Compound; Symmetry; Case; Functional; Remark; Result
Ge2Sb2Se5; P-3m1; -; rev-vdW-DF2; -; "lattice constant a 4.009 Å; lattice constant c 32.70 Å; density 5.718 g/cm³; mean distance to the nearest neighbour 2.775 Å; shortest distance from Ge to its first shell of neighbours 2.647 Å; longest distance from Ge to its first shell of neighbours 2.828 Å"
VMo2Si3C6; P3m1; [1-100] axis strained by +3%, remaining dimensions unchanged; DFT (LDA); -; calculated band gap 0.0 eV
LiYbPb; P-6m2; -; r2SCAN-L; doubtful: it includes the strain energy of another functional's geometry; energy of formation -0.6 eV/atom
SrCaAu2Ga2; P-3m1; -3% uniaxial strain along [0001]; OFR2; -; volume 22 Å³/atom
CdAl4As2P2S; Pm; +1.5% biaxial strain parallel to (001); DFT-PBEsol; -; "energy relative to the unstrained cell 4.558 meV/atom; mean in-plane stress, positive in tension 2.224 GPa"
PdCu2Li2; R-3m; in the PdCu2Zn2 lattice; DFT (r2SCAN); -; bulk modulus 61 GPa
CSe2; Pbcn; 6 GPa; rVV10; -; mean electron mass 0.56 m_e
Y4GeBiSe2; Imma; at 1.5 GPa; r2SCAN-L; -; density of states within about 0.4 eV of the Fermi level 0.281 states/eV per atom
Hf3PbO; Cmcm; -2% biaxial strain parallel to (010); DFT-PBEsol; -; calculated band gap 0.0 eV
monoclinic BaBiO3; C2/m; uniaxial [001] strain of +3%; SCAN; -; calculated smallest direct gap 1.109 eV
ZrCo2Ga Heusler alloy; -; -; DFT-PBEsol; -; volume 13 Å³/atom
InAlAsSb; P4/mmm; in the InGaAsSb lattice; DFT (r2SCAN); -; bulk modulus 66 GPa